First-principles data

- α-cristobalite SiO2(101) with 4.9 single silanols per nm², band of the Hf-N stretch of N bonded to two C and Hf (mixed with the skeletal bend at N bonded to two C and Hf; symmetric N-C stretch of CH3 bonded to N; one mode per cell) at the reacting site before the step O-Hf(C5H5)(NMe2)(OH)* + H2O → O-Hf(C5H5)(OH)2* + HNMe2 (earlier: HfCp(NMe2)3 binds at O-H and loses NMe2 as HNMe2, then H2O replaces the grafted group's NMe2 with OH, releasing HNMe2), 1.6 nm² cell: rev-vdW-DF2 (remark: such values missed their lab check in r2SCAN+rVV10) harmonic normal-mode frequency 529 cm⁻¹